DFT results

Compound; System; Theory; Remark; Elastic constant C11 [GPa]; Elastic constant C22 [GPa]; Elastic constant C33 [GPa]; Elastic constant C23 [GPa]; Elastic constant C13 [GPa]; Elastic constant C12 [GPa]
polar o-ZrO2 with 6.25% of the cations replaced by Nd and 1.56% of the O sites left vacant as compensation; (001) thin film under 0% epitaxial strain, equal biaxial, one Zr30Nd2O63 SQS supercell, single-domain, Cartesian 1 along the longest lattice vector of the polar cell, 3 along +P with fluorite as the zero of polarization; DFT-r2SCAN; not checked against measurements; 325; 360; 360; 120; 100; 127
Pca21-phase Hf0.5Zr0.5O2 doped with 12.5% Gd and 6.25% Si (cation-site basis) and containing 3.12% compensating O vacancies (O-site basis); zero stress, single Hf13Zr13Gd4Si2O62 SQS, single domain, axis 1 ∥ long axis, axis 3 ∥ P (fluorite reference); r2SCAN+rVV10; "not checked against measurements; a more distorted form of the stress-free polar phase is lower"; 316; 359; 346; 119; 104; 126
Ge/Ce co-substituted Pca2₁ Hf0.5Zr0.5O2 (Ge on 3.12% of cation sites, Ce on 3.12% of cation sites); zero stress, single Hf15Zr15GeCeO64 SQS, single domain, axis 1 ∥ long axis, axis 3 ∥ P (fluorite reference); DFT (LDA); not checked against measurements; 388; 396; 384; 138; 127; 159
polar o-Hf0.75Zr0.25O2 with 12.5% of the cations replaced by Gd and 3.12% of the O sites left vacant as compensation; zero stress, single Hf21Zr7Gd4O62 SQS, single domain, axis 1 ∥ long axis, axis 3 ∥ P (fluorite reference); DFT (LDA); not checked against measurements; 359; 387; 388; 141; 134; 159